Computed values

Within r²SCAN, orthorhombic ScZnAl (space group Immm, orthorhombic) is found to have a smallest zinc–zinc separation d_min of 2.49 Å, a nearest-neighbour Zn–Al distance of 2.52 Å and a nearest-neighbour Sc–Zn distance of 2.97 Å.
NaGdTiO4 (space group Pbcm) was studied in r²SCAN, where its nearest-neighbour Ti–O distance equals 1.74 Å, its nearest-neighbour Gd–O distance equals 2.22 Å and its nearest-neighbour Na–O distance equals 2.28 Å.
NiAl2TeO6 (space group C2/c) was studied in r2SCAN+U, where its nearest-neighbour Al–O distance equals 1.73 Å, its nearest-neighbour Te–O distance equals 1.99 Å and its nearest-neighbour Ni–O distance equals 2.02 Å.
Within r²SCAN, trigonal K3FeNp2O9 (space group P-3m1, trigonal) is found to have a nearest-neighbour Np–O distance of 2.02 Å, a nearest-neighbour Fe–O distance of 2.03 Å and a nearest-neighbour K–O distance of 2.87 Å.
Within r²SCAN, orthorhombic Ti3CO2 (space group Fddd, orthorhombic) is found to have a nearest-neighbour Ti–C distance of 2.06 Å and a nearest-neighbour Ti–O distance of 2.15 Å.
monoclinic TlGdP2Se6 (space group P2_1, monoclinic) was studied in r2SCAN+rVV10, where its nearest-neighbour P–Se distance equals 2.13 Å, its nearest-neighbour Gd–Se distance equals 2.99 Å and its nearest-neighbour Tl–Se distance equals 3.23 Å.
rhombohedral Ni3ZnGa3 (space group R-3m, rhombohedral) was studied in r²SCAN, where its nearest-neighbour Ni–Ga distance equals 2.45 Å and its nearest-neighbour Ni–Zn distance equals 2.47 Å.
monoclinic Sr3Th2NpN6 (space group C2/m, monoclinic) was studied in r²SCAN, where its nearest-neighbour Np–N distance equals 2.43 Å, its nearest-neighbour Th–N distance equals 2.49 Å and its nearest-neighbour Sr–N distance equals 2.73 Å.
tetragonal Sc4TiPd5 (space group P4/mmm, tetragonal) was studied in r²SCAN, where its nearest-neighbour Ti–Pd distance equals 2.74 Å and its nearest-neighbour Sc–Pd distance equals 2.84 Å.
rhombohedral Tl3Bi3PaSe8 (space group R-3m, rhombohedral) was studied in r2SCAN+rVV10, where its nearest-neighbour Pa–Se distance equals 2.88 Å, its nearest-neighbour Bi–Se distance equals 2.94 Å and its nearest-neighbour Tl–Se distance equals 3.24 Å.
Within r²SCAN, monoclinic Ag3Ga7 (space group C2/m, monoclinic) is found to have a nearest-neighbour Ag–Ga distance of 2.69 Å and a smallest gallium–gallium separation d_min of 2.71 Å.
Within r²SCAN, tetragonal Pt9Ga2Sn (space group P4/mmm, tetragonal) is found to have a nearest-neighbour Pt–Ga distance of 2.75 Å, a smallest platinum–platinum separation d_min of 2.75 Å and a nearest-neighbour Pt–Sn distance of 2.79 Å.
C4H2KN3O (space group P21/c) was studied in r2SCAN+rVV10, where its nearest-neighbour N–H distance equals 1.01 Å, its nearest-neighbour C–N distance equals 1.17 Å, its nearest-neighbour C–O distance equals 1.26 Å, its smallest carbon–carbon separation d_min equals 1.39 Å and its nearest-neighbour K–O distance equals 2.68 Å.
MgRh5Al6 (space group Immm) was studied in r²SCAN, where its nearest-neighbour Rh–Al distance equals 2.56 Å and its nearest-neighbour Mg–Al distance equals 2.66 Å.
monoclinic Ni2CoSe6 (space group C2/m, monoclinic) was studied in r2SCAN+rVV10, where its nearest-neighbour Co–Se distance equals 2.34 Å and its nearest-neighbour Ni–Se distance equals 2.36 Å.
orthorhombic Ba2PaO3N (space group Immm, orthorhombic) was studied in r²SCAN, where its nearest-neighbour Pa–N distance equals 2.19 Å, its nearest-neighbour Pa–O distance equals 2.22 Å and its nearest-neighbour Ba–O distance equals 2.57 Å.
Within r²SCAN, orthorhombic Ru2PtGa3 (space group Cmmm, orthorhombic) is found to have a nearest-neighbour Ru–Ga distance of 2.57 Å and a nearest-neighbour Pt–Ga distance of 2.61 Å.
hexagonal Sc4GeSiN2 (space group P-6m2, hexagonal) was studied in r²SCAN, where its nearest-neighbour Sc–N distance equals 2.22 Å, its nearest-neighbour Sc–Si distance equals 2.82 Å and its nearest-neighbour Sc–Ge distance equals 2.86 Å.
tetragonal Hf5Co4In (space group P4/mmm, tetragonal) was studied in r²SCAN, where its nearest-neighbour Hf–Co distance equals 2.73 Å and its nearest-neighbour Hf–In distance equals 3.15 Å.
cubic La3Sb (space group Pm-3m, cubic) was studied in r2SCAN+rVV10, where its smallest lanthanum–lanthanum separation d_min equals 3.52 Å and its nearest-neighbour La–Sb distance equals 3.52 Å.
Within r²SCAN, tetragonal BaNbRhAs2 (space group I-4m2, tetragonal) is found to have a nearest-neighbour Nb–As distance of 2.55 Å, a nearest-neighbour Rh–As distance of 2.55 Å and a nearest-neighbour Ba–As distance of 3.45 Å.
Nd3N2SeBr (space group Pnma) was studied in r2SCAN+rVV10, where its nearest-neighbour Nd–N distance equals 2.16 Å, its nearest-neighbour Nd–Se distance equals 2.92 Å and its nearest-neighbour Nd–Br distance equals 3.08 Å.
Within r2SCAN+rVV10, triclinic C14H12CuN2O10 (space group P-1, triclinic) is found to have a nearest-neighbour H–O distance of 0.98 Å, a nearest-neighbour H–C distance of 1.08 Å, a nearest-neighbour C–O distance of 1.22 Å, a nearest-neighbour N–C distance of 1.33 Å, a smallest carbon–carbon separation d_min of 1.38 Å and a nearest-neighbour Cu–O distance of 1.95 Å.
trigonal PbRhTeO6 (space group P-31c, trigonal) was studied in r²SCAN, where its nearest-neighbour Te–O distance equals 1.95 Å, its nearest-neighbour Rh–O distance equals 1.99 Å and its nearest-neighbour Pb–O distance equals 2.53 Å.